DFT results

crystal & symmetry & case & method & remark & electron band mass [m_e] \\
\hline
WMoO6 & - & sheet & DFT (PBEsol) & - & 0.47 \\
Mn$_2$GeBr$_6$ & C2/m & - & rVV10 & doubtful & 1.73 \\